First-principles data

## pair of neutral Rh and Cd atoms in vacuum, most stable electronic state found, E = 0 for the dissociated atoms
scalar-relativistic MP2 results
remark: not checked against measurements
E_int at R = 1.5 Å: 26.68 eV
E_int at R = 1.6 Å: 16.88 eV
E_int at R = 1.8 Å: 6.188 eV
E_int at R = 2 Å: 1.406 eV
E_int at R = 2.2 Å: -0.407 eV
E_int at R = 2.4 Å: -0.889 eV

## gas-phase reaction SiCl3(CH2CH2CH3) + SiF(OH)(OSiH3)2 → SiCl2(CH2CH2CH3)(OSiF(OSiH3)2) + HCl, second reactant: a molecular model of a silanol beside a fluoride; surface modeled: silica
transition-state theory with Eckart tunneling on PW6B95-D3(BJ)//ωB97X-D3(BJ) results
remark: not checked against measurements; part of the path wasn't followed, so the barrier may be higher
log10 of the high-pressure-limit rate constant (cm³ molecule⁻¹ s⁻¹) at 100 °C: -25.7
log10 of the high-pressure-limit rate constant (cm³ molecule⁻¹ s⁻¹) at 200 °C: -24.0
log10 of the high-pressure-limit rate constant (cm³ molecule⁻¹ s⁻¹) at 300 °C: -22.9
log10 of the high-pressure-limit rate constant (cm³ molecule⁻¹ s⁻¹) at 400 °C: -22.1

## clean, flat fcc Ir(311) surface, primitive surface mesh
PBEsol with spin–orbit coupling + Boltzmann transport results
remark: the same calculation in r2SCAN missed its lab check
1 - p (0 for a specular surface): 0.722
direction-averaged (ρ − ρ_bulk)·d per surface of a thick film: 5.47 μΩ cm nm
resistivity size-effect coefficient per surface, Δρ × t, thick-film limit, transport along [011̄]: 3.90 μΩ cm nm
resistivity size-effect coefficient per surface, Δρ × t, thick-film limit, transport along [23̄3̄]: 7.06 μΩ cm nm
surface diffuseness 1 − p of the unrelaxed structure (0 = fully specular): 0.714
thickness-normalised excess resistivity Δρ·d for one surface of a thick film, 100% diffuse scattering: 7.58 μΩ cm nm

## free-standing ZrO₂ slab (parent phase: monoclinic P21/c, orientation: (001), cation layers: 8), H₂O adsorbed on both faces, 2 per 27 Å² on each
r²SCAN+rVV10 results
remark: not checked against measurements
in-plane surface stress τ in the direction of the 5.13 Å cell vector (positive in tension): 0.03 N/m
surface stress f_⊥ (perpendicular to the 5.13 Å cell edge, positive for tension): 1.25 N/m
surface shear stress magnitude along the 5.13 Å cell vector: 0.54 N/m